When the complex formed by a substitutional Be impurity at the Al site and a substitutional Ti impurity at the Al site (Be(Al)–Ti(Al)) in aluminium nitride (charge +1, spin 1/2, about Cs symmetry, nucleus: N with 4 Al at 1.89 Å, 2.89 Å from the atom with the most spin) is calculated with DFT-HSE06, the spin-up minus spin-down p occupation in the atom's PAW sphere is 0.032 electrons.
When Ca on Al's site next to interstitial Cu in α-Al2O3 (R-3c) (charge +2, spin 1, about C1 symmetry, nucleus: O with 1 Cu at 1.87 Å, 3 Al at 1.88 to 2.10 Å and 1 Ca at 2.33 Å, 1.87 Å from the atom with the most spin) is calculated with DFT-HSE06, the spin-up minus spin-down p occupation in the atom's PAW sphere is 0.167 electrons.
When the complex formed by a substitutional Lu impurity at the Hf site and a substitutional Ti impurity at the Hf site (Lu(Hf)–Ti(Hf)) in monoclinic hafnium(IV) oxide (P21/c, #14) (charge +2, spin 3/2, about C1 symmetry, nucleus: O with 3 Hf at 2.03 to 2.19 Å, 4.03 Å from the atom with the most spin) is calculated with DFT-HSE06, the spin-up minus spin-down p occupation in the atom's PAW sphere is 0.077 electrons.